compound  case  method  remark  Co–N(ring) bond length [Å]  d_min(Co–OH2) [Å]  longest Co–O(H2O) bond [Å]
aqueous [Co(CH2N5)(H2O)5]²⁺  octahedral, quintet, ligand bound by 1 ring N; ligand, in any protonation state: 5-aminotetrazolate  B3LYP-D4/C-PCM with no outer waters  a ligand is largely a radical, so the oxidation state is only formal  2.127  2.099  2.169
[Co(C7H6N2)(H2O)5]2+ cation in aqueous media  octahedral, quartet, ligand bound by 1 ring N, protonated at ring N; ligand, in any protonation state: benzimidazole  B3LYP-D4/C-PCM with no outer waters  -  2.072  2.128  2.159